{"formula": "bare Cu(100)", "case": "ordered monolayer of the thiol C4H10S (R-SH → RS* + ½ H2, R = butyl), 4.51 molecules per nm², 2 per cell", "xc": "optB88-vdW on rev-vdW-DF2 geometries", "remark": "not checked against measurements; without the metal adatoms that real thiolates bind", "reaction energy per molecule (from the uncoated surface and the gas, negative if favourable) [eV]": -1.80}
{"formula": "bare monoclinic HfO2(-111)", "case": "ordered monolayer of the thiol C12H26S (R-SH → RS* + H*, R = dodecyl, H* on a surface anion), 4.58 molecules per nm², 2 per cell", "xc": "rev-vdW-DF2", "remark": "not checked against measurements; protons moved, so the layer isn't quite the equation's product", "reaction energy per molecule (from the uncoated surface and the gas, negative if favourable) [eV]": -2.07, "reaction energy per area (from the uncoated surface and the gas, negative if favourable) [eV/nm²]": -9.5}